OSe5Ti6 [P-62m]
functional: BEEF-vdW
theoretical electronic band gap: 0.00 eV

Hf2CrIn [P4/mmm], +2.4% uniaxial strain along [100], other dimensions held
functional: HSE03+SOC
theoretical electronic band gap: 0.00 eV